DFT results

crystal  space group  system  functional  remark  result
lanthanum- and vanadium-doped TiO2 anatase (1 La and 1 V in place of titanium in 16 formula units)  -  lowest arrangement found, stress-free, space group P1, the ideal anatase cell's axes a ≤ b  GGA-PBEsol  not checked against measurements  lattice parameter a 3.779 angstrom; unit-cell dimension b 3.780 angstrom; unit-cell dimension c 9.890 angstrom; unit-cell volume per formula unit (V/Z) 35.32 Å^3; maximum absolute deviation of the lattice angles α, β, γ from 90° 0.6 degrees
an O vacancy with added H near the interface of amorphous HfO2 on amorphous SiO2  -  1.5 Å into the amorphous SiO2 from interface 1  r²SCAN  one site in one model; not checked against measurements  Eb (positive if bound) vs. interstitial H 4.0 Å into amorphous SiO2, EF at mid-gap of amorphous HfO2 1.74 eV
amorphous HfO2 on amorphous InGaZnO4  -  O atom (bonded to 1 Zn at 1.96 Å and 2 Hf at 1.98 to 2.36 Å; 2.1 Å into the amorphous HfO2 from the interface) in a stack  r2SCAN ΔSCF on HSE06 geometries  atoms' shifts narrowly missed their lab check; one small model of the interface  core-level shift (CLS) of O 1s from its mean binding energy at interior sites of the amorphous HfO2 -0.31 eV
quartz (SiO2)  P3221  Li(i)–Ge(Si) center, charge +1, atom: O with 1 Si at 1.64 Å, 1 Ge at 1.77 Å and 1 Li at 1.93 Å, 1.8 Å from the defect  r2SCAN ΔSCF  such values missed their lab check  O 1s core-level shift relative to the perfect crystal 1.23 eV; initial-state term of ΔEB(O 1s) (defective minus perfect crystal) 1.63 eV; final-state relaxation contribution to the O 1s BE shift from the perfect-lattice value -0.40 eV
In/Zr(0001) (single adatom)  -  -  RPBE  the same calculation in r2SCAN+rVV10 missed its lab check on metal adatoms; the program warned about an electronic state; the slab's magnetism may be an artefact  adatom adsorption energy E_ads (gas-phase atom as zero, negative if bound) -2.460 eV
atomic O on the Al-terminated RuAl(100) surface  -  the most weakly bound atom of an adsorbed layer of 9.8 O atoms/nm² (7 per cell), with the others left on the surface, most stable site  rev-vdW-DF2  the layer reconstructs the surface, and other reconstructions may be lower  O z-coordinate relative to the top atoms of the clean slab (positive towards vacuum) 0.14 angstrom; O–Al nearest-neighbour distance 1.82 angstrom; O–Ru nearest-neighbour distance 2.13 angstrom; distance from O to its nearest O neighbor in the adlayer 2.71 angstrom; QTAIM charge of O -1.40 e
SiHI2 adsorbed on Ni-terminated δ-Ni2Si(100) (axes b < a < c) precovered with 5.7 CO per nm²  -  1.05 nm² cell  RPBE//rev-vdW-DF2  the same calculation in rev-vdW-DF2 missed its lab check on clean surfaces; the layer rearranges into a higher form than its reference, and a lower one may exist; an adsorbed state may be short-lived  adsorption energy relative to that on the clean surface (positive = destabilized) 1.32 eV
acetic acid adsorbed on bare 4H-SiC(11-20)  -  coverage 0.93 per nm², reacted: split into C2H3O2 (on C and Si) and H (on C), 1 O-H bond opened  ωB97M-V//r2SCAN+rVV10  the same calculation in r2SCAN+rVV10 missed its lab check; other products may be lower  reactive adsorption energy from the gas (negative if exothermic) -5.45 eV
periodic bulk crystal of GeO2  P42/mnm  etch reaction GeO2(s) + 4 HCOOH(g) → Ge(HCOO)4(g) + 2 H2O(g)  ωB97M-V//r2SCAN+rVV10  only r2SCAN+rVV10 has a lab check's verdict  ΔE_rxn per atom removed (overall reaction) 1.09 eV
polar Pca2₁ ZrO2 with cation-site fractions of 3.12% Si and 3.12% Sn  -  stress-free, one quasi-random Zr30SiSnO64 cell  HSE  not checked against measurements  calculated electronic band gap (counting any defect levels) 5.5 eV
Ta(CH3)3Cl2 on Al-terminated Al3Ta(110) with 17.9 Ta atoms per nm² preadsorbed  -  1.4 nm² cell  r2SCAN+rVV10//rev-vdW-DF2  the same calculation in rev-vdW-DF2 missed its lab check on clean surfaces; it may split as it lands  adsorbate binding energy (negative = attractive) -6.30 eV
(CH3)3CNH2* dissociation to CH3C(CH2)(CH3)NH2* + H* at the (0001) surface of cobalt  -  -  r2SCAN+rVV10//rev-vdW-DF2  not checked against measurements  reaction energy at infinite separation of the adsorbed species 0.05 eV